Relaxed structures from a DFT study of CH2CCHC adsorbed on Ir(111) precovered with 3.9 N per nm²

They can include metastable forms and reference structures, such as a clean host or a free molecule. Learned potentials proposed many of the starting structures, and made any amorphous part.

A slab (C4H3Ir96N4), relaxed in rev-vdW-DF2 with the first 64 atoms held:
107
Lattice="10.9144 0 0 -5.4572 9.4522 0 0 0 27.5" pbc="T T F"
Ir 1.364 0.788 6
Ir 4.093 0.788 6
Ir 6.822 0.788 6
Ir 9.55 0.788 6
Ir 0 3.151 6
Ir 2.729 3.151 6
Ir 5.457 3.151 6
Ir 8.186 3.151 6
Ir -1.364 5.514 6
Ir 1.364 5.514 6
Ir 4.093 5.514 6
Ir 6.822 5.514 6
Ir -2.729 7.877 6
Ir 0 7.877 6
Ir 2.729 7.877 6
Ir 5.457 7.877 6
Ir 0 0 8.228
Ir 2.729 0 8.228
Ir 5.457 0 8.228
Ir 8.186 0 8.228
Ir -1.364 2.363 8.228
Ir 1.364 2.363 8.228
Ir 4.093 2.363 8.228
Ir 6.822 2.363 8.228
Ir -2.729 4.726 8.228
Ir 0 4.726 8.228
Ir 2.729 4.726 8.228
Ir 5.457 4.726 8.228
Ir -4.093 7.089 8.228
Ir -1.364 7.089 8.228
Ir 1.364 7.089 8.228
Ir 4.093 7.089 8.228
Ir 0 1.575 10.456
Ir 2.729 1.575 10.456
Ir 5.457 1.575 10.456
Ir 8.186 1.575 10.456
Ir -1.364 3.938 10.456
Ir 1.364 3.938 10.456
Ir 4.093 3.938 10.456
Ir 6.822 3.938 10.456
Ir -2.729 6.301 10.456
Ir 0 6.301 10.456
Ir 2.729 6.301 10.456
Ir 5.457 6.301 10.456
Ir -4.093 8.665 10.456
Ir -1.364 8.665 10.456
Ir 1.364 8.665 10.456
Ir 4.093 8.665 10.456
Ir 1.364 0.788 12.684
Ir 4.093 0.788 12.684
Ir 6.822 0.788 12.684
Ir 9.55 0.788 12.684
Ir 0 3.151 12.684
Ir 2.729 3.151 12.684
Ir 5.457 3.151 12.684
Ir 8.186 3.151 12.684
Ir -1.364 5.514 12.684
Ir 1.364 5.514 12.684
Ir 4.093 5.514 12.684
Ir 6.822 5.514 12.684
Ir -2.729 7.877 12.684
Ir 0 7.877 12.684
Ir 2.729 7.877 12.684
Ir 5.457 7.877 12.684
Ir -1.363 2.367 14.841
Ir -0.002 0.003 14.921
Ir 8.199 0.003 14.918
Ir 4.089 2.337 14.889
Ir 1.364 2.365 14.914
Ir 6.833 2.363 14.912
Ir 0.002 4.702 14.937
Ir 2.733 4.715 14.867
Ir 5.458 4.729 14.915
Ir 8.186 4.717 14.857
Ir -1.367 7.089 14.933
Ir 1.367 7.095 14.905
Ir 4.1 7.093 14.879
Ir 6.821 7.075 14.917
Ir -2.729 9.45 14.852
Ir -0.002 9.451 14.853
Ir 8.2 1.55 17.145
Ir 0.018 1.577 17.132
Ir 2.707 1.574 17.141
Ir 4.157 3.863 17.112
Ir -2.744 6.307 17.138
Ir 0.009 6.295 17.062
Ir 2.674 6.361 17.132
Ir -4.12 8.634 17.14
Ir 1.397 8.665 17.142
Ir 5.504 1.613 17.16
Ir 1.407 3.933 17.194
Ir 6.766 3.924 17.175
Ir 5.425 6.3 17.184
Ir -1.353 8.611 17.241
Ir 4.117 8.652 17.158
Ir -1.3 3.972 17.266
N 2.64 0.035 18.311
N 5.563 0.052 18.322
N 9.556 2.257 18.326
N 8.09 4.765 18.316
C 2.869 4.641 18.396
C 4.218 6.657 18.819
C 3.125 5.793 19.219
C 4.245 8.065 19.229
H 5.198 8.42 19.635
H 3.381 8.414 19.815
H 2.45 6.093 20.029

A slab (C4H3Ir96N4), relaxed in rev-vdW-DF2 with the first 64 atoms held:
107
Lattice="10.9144 0 0 -5.4572 9.4522 0 0 0 27.5" pbc="T T F"
Ir 1.364 0.788 6
Ir 4.093 0.788 6
Ir 6.822 0.788 6
Ir 9.55 0.788 6
Ir 0 3.151 6
Ir 2.729 3.151 6
Ir 5.457 3.151 6
Ir 8.186 3.151 6
Ir -1.364 5.514 6
Ir 1.364 5.514 6
Ir 4.093 5.514 6
Ir 6.822 5.514 6
Ir -2.729 7.877 6
Ir 0 7.877 6
Ir 2.729 7.877 6
Ir 5.457 7.877 6
Ir 0 0 8.228
Ir 2.729 0 8.228
Ir 5.457 0 8.228
Ir 8.186 0 8.228
Ir -1.364 2.363 8.228
Ir 1.364 2.363 8.228
Ir 4.093 2.363 8.228
Ir 6.822 2.363 8.228
Ir -2.729 4.726 8.228
Ir 0 4.726 8.228
Ir 2.729 4.726 8.228
Ir 5.457 4.726 8.228
Ir -4.093 7.089 8.228
Ir -1.364 7.089 8.228
Ir 1.364 7.089 8.228
Ir 4.093 7.089 8.228
Ir 0 1.575 10.456
Ir 2.729 1.575 10.456
Ir 5.457 1.575 10.456
Ir 8.186 1.575 10.456
Ir -1.364 3.938 10.456
Ir 1.364 3.938 10.456
Ir 4.093 3.938 10.456
Ir 6.822 3.938 10.456
Ir -2.729 6.301 10.456
Ir 0 6.301 10.456
Ir 2.729 6.301 10.456
Ir 5.457 6.301 10.456
Ir -4.093 8.665 10.456
Ir -1.364 8.665 10.456
Ir 1.364 8.665 10.456
Ir 4.093 8.665 10.456
Ir 1.364 0.788 12.684
Ir 4.093 0.788 12.684
Ir 6.822 0.788 12.684
Ir 9.55 0.788 12.684
Ir 0 3.151 12.684
Ir 2.729 3.151 12.684
Ir 5.457 3.151 12.684
Ir 8.186 3.151 12.684
Ir -1.364 5.514 12.684
Ir 1.364 5.514 12.684
Ir 4.093 5.514 12.684
Ir 6.822 5.514 12.684
Ir -2.729 7.877 12.684
Ir 0 7.877 12.684
Ir 2.729 7.877 12.684
Ir 5.457 7.877 12.684
Ir -0.001 4.726 14.834
Ir 4.095 7.091 14.847
Ir 2.744 0.004 14.882
Ir 5.467 0.001 14.858
Ir 8.18 0.006 14.905
Ir 10.909 0 14.894
Ir 4.098 2.337 14.92
Ir -1.356 2.37 14.923
Ir 1.362 2.354 14.914
Ir 6.821 2.361 14.871
Ir -2.72 4.729 14.915
Ir 2.728 4.729 14.903
Ir 5.45 4.712 14.919
Ir -1.36 7.076 14.916
Ir 1.371 7.086 14.911
Ir 6.81 7.089 14.895
Ir 1.432 3.916 17.146
Ir 4.059 3.88 17.072
Ir -1.362 3.951 17.144
Ir 0.045 6.286 17.135
Ir 2.732 6.292 17.143
Ir 1.361 8.638 17.141
Ir -4.137 8.665 17.104
Ir 4.069 8.704 17.142
Ir -0.036 1.545 17.165
Ir 2.715 1.575 17.216
Ir 5.423 1.585 17.244
Ir 8.251 1.588 17.16
Ir 6.849 4.013 17.162
Ir -2.761 6.303 17.231
Ir 5.475 6.252 17.16
Ir -1.344 8.622 17.176
N 6.918 2.433 18.286
N 0.049 4.699 18.276
N 4.106 7.092 18.274
N 0.072 9.389 18.36
C -2.696 7.911 18.453
C 1.74 0.703 18.825
C 0.541 1.438 19.238
C -3.575 8.757 19.214
H 0.704 2.459 19.597
H -0.18 0.879 19.851
H -4.238 8.344 19.985

A slab (C4H3Ir96N4), relaxed in rev-vdW-DF2 with the first 64 atoms held:
107
Lattice="10.9144 0 0 -5.4572 9.4522 0 0 0 27.5" pbc="T T F"
Ir 1.364 0.788 6
Ir 4.093 0.788 6
Ir 6.822 0.788 6
Ir 9.55 0.788 6
Ir 0 3.151 6
Ir 2.729 3.151 6
Ir 5.457 3.151 6
Ir 8.186 3.151 6
Ir -1.364 5.514 6
Ir 1.364 5.514 6
Ir 4.093 5.514 6
Ir 6.822 5.514 6
Ir -2.729 7.877 6
Ir 0 7.877 6
Ir 2.729 7.877 6
Ir 5.457 7.877 6
Ir 0 0 8.228
Ir 2.729 0 8.228
Ir 5.457 0 8.228
Ir 8.186 0 8.228
Ir -1.364 2.363 8.228
Ir 1.364 2.363 8.228
Ir 4.093 2.363 8.228
Ir 6.822 2.363 8.228
Ir -2.729 4.726 8.228
Ir 0 4.726 8.228
Ir 2.729 4.726 8.228
Ir 5.457 4.726 8.228
Ir -4.093 7.089 8.228
Ir -1.364 7.089 8.228
Ir 1.364 7.089 8.228
Ir 4.093 7.089 8.228
Ir 0 1.575 10.456
Ir 2.729 1.575 10.456
Ir 5.457 1.575 10.456
Ir 8.186 1.575 10.456
Ir -1.364 3.938 10.456
Ir 1.364 3.938 10.456
Ir 4.093 3.938 10.456
Ir 6.822 3.938 10.456
Ir -2.729 6.301 10.456
Ir 0 6.301 10.456
Ir 2.729 6.301 10.456
Ir 5.457 6.301 10.456
Ir -4.093 8.665 10.456
Ir -1.364 8.665 10.456
Ir 1.364 8.665 10.456
Ir 4.093 8.665 10.456
Ir 1.364 0.788 12.684
Ir 4.093 0.788 12.684
Ir 6.822 0.788 12.684
Ir 9.55 0.788 12.684
Ir 0 3.151 12.684
Ir 2.729 3.151 12.684
Ir 5.457 3.151 12.684
Ir 8.186 3.151 12.684
Ir -1.364 5.514 12.684
Ir 1.364 5.514 12.684
Ir 4.093 5.514 12.684
Ir 6.822 5.514 12.684
Ir -2.729 7.877 12.684
Ir 0 7.877 12.684
Ir 2.729 7.877 12.684
Ir 5.457 7.877 12.684
Ir 8.183 0.001 14.849
Ir 2.727 4.719 14.848
Ir -1.361 7.094 14.849
Ir 5.469 0.004 14.922
Ir 10.911 0.001 14.899
Ir 9.544 2.347 14.922
Ir 1.381 2.366 14.875
Ir 4.098 2.377 14.891
Ir 6.823 2.357 14.86
Ir -2.713 4.725 14.921
Ir 0.021 4.717 14.928
Ir 5.463 4.725 14.905
Ir -4.076 7.107 14.891
Ir 1.356 7.08 14.915
Ir 4.089 7.082 14.913
Ir -2.734 9.441 14.909
Ir 2.788 1.528 17.112
Ir -0.034 1.557 17.102
Ir -1.356 3.918 17.065
Ir 4.12 3.965 17.141
Ir 0.009 6.284 17.145
Ir 2.728 6.303 17.14
Ir 5.514 6.325 17.079
Ir 1.367 8.626 17.14
Ir 4.127 8.604 17.139
Ir -1.352 8.717 17.15
Ir 5.402 1.584 17.164
Ir 8.199 1.603 17.231
Ir 6.816 4.001 17.161
Ir -2.773 6.285 17.158
Ir -4.136 8.68 17.217
Ir 1.325 3.914 17.338
N 6.723 2.431 18.314
N 2.83 4.786 18.34
N -1.374 7.097 18.259
N 2.743 9.346 18.29
C 1.448 2.175 18.416
C 0.672 1.28 19.212
C -4.406 9.301 19.178
H 0 1.649 19.997
H -4.13 7.452 20.209
C -4.36 8.516 20.267
H -4.541 8.938 21.261

A slab (C4H3Ir96N4), relaxed in rev-vdW-DF2 with the first 64 atoms held:
107
Lattice="10.9144 0 0 -5.4572 9.4522 0 0 0 27.5" pbc="T T F"
Ir 1.364 0.788 6
Ir 4.093 0.788 6
Ir 6.822 0.788 6
Ir 9.55 0.788 6
Ir 0 3.151 6
Ir 2.729 3.151 6
Ir 5.457 3.151 6
Ir 8.186 3.151 6
Ir -1.364 5.514 6
Ir 1.364 5.514 6
Ir 4.093 5.514 6
Ir 6.822 5.514 6
Ir -2.729 7.877 6
Ir 0 7.877 6
Ir 2.729 7.877 6
Ir 5.457 7.877 6
Ir 0 0 8.228
Ir 2.729 0 8.228
Ir 5.457 0 8.228
Ir 8.186 0 8.228
Ir -1.364 2.363 8.228
Ir 1.364 2.363 8.228
Ir 4.093 2.363 8.228
Ir 6.822 2.363 8.228
Ir -2.729 4.726 8.228
Ir 0 4.726 8.228
Ir 2.729 4.726 8.228
Ir 5.457 4.726 8.228
Ir -4.093 7.089 8.228
Ir -1.364 7.089 8.228
Ir 1.364 7.089 8.228
Ir 4.093 7.089 8.228
Ir 0 1.575 10.456
Ir 2.729 1.575 10.456
Ir 5.457 1.575 10.456
Ir 8.186 1.575 10.456
Ir -1.364 3.938 10.456
Ir 1.364 3.938 10.456
Ir 4.093 3.938 10.456
Ir 6.822 3.938 10.456
Ir -2.729 6.301 10.456
Ir 0 6.301 10.456
Ir 2.729 6.301 10.456
Ir 5.457 6.301 10.456
Ir -4.093 8.665 10.456
Ir -1.364 8.665 10.456
Ir 1.364 8.665 10.456
Ir 4.093 8.665 10.456
Ir 1.364 0.788 12.684
Ir 4.093 0.788 12.684
Ir 6.822 0.788 12.684
Ir 9.55 0.788 12.684
Ir 0 3.151 12.684
Ir 2.729 3.151 12.684
Ir 5.457 3.151 12.684
Ir 8.186 3.151 12.684
Ir -1.364 5.514 12.684
Ir 1.364 5.514 12.684
Ir 4.093 5.514 12.684
Ir 6.822 5.514 12.684
Ir -2.729 7.877 12.684
Ir 0 7.877 12.684
Ir 2.729 7.877 12.684
Ir 5.457 7.877 12.684
Ir 2.725 0.002 14.917
Ir 5.463 0.003 14.853
Ir 8.181 0.001 14.863
Ir -1.355 2.365 14.921
Ir 1.371 2.365 14.853
Ir 4.109 2.373 14.886
Ir 6.824 2.355 14.918
Ir -2.733 4.736 14.917
Ir 0.005 4.715 14.861
Ir 2.719 4.709 14.934
Ir 5.458 4.726 14.855
Ir -4.095 7.096 14.895
Ir -1.351 7.091 14.903
Ir 1.362 7.094 14.925
Ir 4.089 7.089 14.903
Ir 5.456 9.445 14.903
Ir -0.01 1.547 17.091
Ir 2.764 1.578 17.082
Ir 5.434 1.573 17.139
Ir 4.095 3.926 17.143
Ir 0.004 6.288 17.146
Ir 2.726 6.289 17.06
Ir -2.732 6.357 17.069
Ir 8.21 1.619 17.162
Ir -1.434 3.93 17.168
Ir 6.859 3.91 17.163
Ir 5.467 6.355 17.159
Ir -1.417 8.629 17.166
Ir 1.362 8.611 17.236
Ir 4.122 8.624 17.15
Ir 1.407 3.935 17.336
Ir -4.097 8.649 17.259
N 5.355 0.037 18.309
N 8.281 0.049 18.304
N 5.47 4.745 18.271
C 1.453 2.203 18.412
N -0.136 4.768 18.35
C 0.67 1.31 19.206
C -4.405 9.33 19.2
H -0.014 1.688 19.976
H -4.17 7.495 20.264
C -4.388 8.562 20.301
H -4.585 9.001 21.285

A slab (C4H3Ir96N4), relaxed in rev-vdW-DF2 with the first 64 atoms held:
107
Lattice="10.9144 0 0 -5.4572 9.4522 0 0 0 27.5" pbc="T T F"
Ir 1.364 0.788 6
Ir 4.093 0.788 6
Ir 6.822 0.788 6
Ir 9.55 0.788 6
Ir 0 3.151 6
Ir 2.729 3.151 6
Ir 5.457 3.151 6
Ir 8.186 3.151 6
Ir -1.364 5.514 6
Ir 1.364 5.514 6
Ir 4.093 5.514 6
Ir 6.822 5.514 6
Ir -2.729 7.877 6
Ir 0 7.877 6
Ir 2.729 7.877 6
Ir 5.457 7.877 6
Ir 0 0 8.228
Ir 2.729 0 8.228
Ir 5.457 0 8.228
Ir 8.186 0 8.228
Ir -1.364 2.363 8.228
Ir 1.364 2.363 8.228
Ir 4.093 2.363 8.228
Ir 6.822 2.363 8.228
Ir -2.729 4.726 8.228
Ir 0 4.726 8.228
Ir 2.729 4.726 8.228
Ir 5.457 4.726 8.228
Ir -4.093 7.089 8.228
Ir -1.364 7.089 8.228
Ir 1.364 7.089 8.228
Ir 4.093 7.089 8.228
Ir 0 1.575 10.456
Ir 2.729 1.575 10.456
Ir 5.457 1.575 10.456
Ir 8.186 1.575 10.456
Ir -1.364 3.938 10.456
Ir 1.364 3.938 10.456
Ir 4.093 3.938 10.456
Ir 6.822 3.938 10.456
Ir -2.729 6.301 10.456
Ir 0 6.301 10.456
Ir 2.729 6.301 10.456
Ir 5.457 6.301 10.456
Ir -4.093 8.665 10.456
Ir -1.364 8.665 10.456
Ir 1.364 8.665 10.456
Ir 4.093 8.665 10.456
Ir 1.364 0.788 12.684
Ir 4.093 0.788 12.684
Ir 6.822 0.788 12.684
Ir 9.55 0.788 12.684
Ir 0 3.151 12.684
Ir 2.729 3.151 12.684
Ir 5.457 3.151 12.684
Ir 8.186 3.151 12.684
Ir -1.364 5.514 12.684
Ir 1.364 5.514 12.684
Ir 4.093 5.514 12.684
Ir 6.822 5.514 12.684
Ir -2.729 7.877 12.684
Ir 0 7.877 12.684
Ir 2.729 7.877 12.684
Ir 5.457 7.877 12.684
Ir 4.09 2.337 14.883
Ir -1.358 2.386 14.891
Ir 1.371 2.374 14.931
Ir 6.829 2.354 14.91
Ir -2.725 4.728 14.858
Ir 0.008 4.726 14.873
Ir 2.731 4.719 14.877
Ir 5.459 4.735 14.916
Ir -1.372 7.088 14.945
Ir 1.363 7.082 14.919
Ir 4.096 7.096 14.887
Ir 6.818 7.08 14.914
Ir -5.456 9.448 14.905
Ir -2.73 9.449 14.855
Ir -0.006 9.442 14.853
Ir 2.727 9.446 14.898
Ir -0.028 1.585 17.064
Ir 2.716 1.577 17.137
Ir 8.236 1.569 17.058
Ir 4.163 3.866 17.108
Ir -2.775 6.308 17.134
Ir 0.011 6.307 17.149
Ir 2.72 6.363 17.116
Ir -4.131 8.638 17.145
Ir 1.395 8.657 17.142
Ir 5.504 1.613 17.164
Ir 6.777 3.9 17.166
Ir 5.429 6.316 17.187
Ir -1.36 8.614 17.228
Ir 4.104 8.721 17.19
Ir -1.341 3.897 17.25
Ir 1.398 3.888 17.297
N 2.627 0.042 18.306
N 5.563 0.049 18.315
N 8.08 4.766 18.307
C 2.926 4.668 18.398
N 0.006 4.843 18.397
C 4.23 6.693 18.824
C 3.142 5.824 19.219
C 4.252 8.098 19.245
H 5.205 8.449 19.655
H 3.39 8.431 19.842
H 2.446 6.119 20.013
